DFT results

According to r2SCAN+rVV10, AgS2 (space group Pa-3, #205) has a frequency of the softest of the zone-centre optic and cell-doubling modes from r2SCAN with van der Waals interactions of 49 cm⁻¹. According to r2SCAN+rVV10, imiterite (Ag2HgS2) (space group P21/c) has a frequency of the softest of the zone-centre optic and cell-doubling modes from r2SCAN with van der Waals interactions of 21 cm⁻¹. According to r2SCAN+rVV10, Ag3Te2 (space group P-421m, #113) has a frequency of the softest of the zone-centre optic and cell-doubling modes from r2SCAN with van der Waals interactions of 26 cm⁻¹. At the r2SCAN+rVV10 level, ordered InAs0.5P0.5 (space group P-4m2, #115) shows a frequency of the softest of the zone-centre optic and cell-doubling modes from r2SCAN with van der Waals interactions of 45 cm⁻¹. According to r2SCAN+rVV10, AgAs2In3Se2 (space group P-4m2, #115) has a frequency of the softest of the zone-centre optic and cell-doubling modes from r2SCAN with van der Waals interactions of 17 cm⁻¹.